{"compound": "AlGa5N3Sb3", "space_group": "Cm, monoclinic", "system": "(010) facet, 16.7 Å thick film", "method": "rev-vdW-DF2", "electron affinity [eV]": 4.34}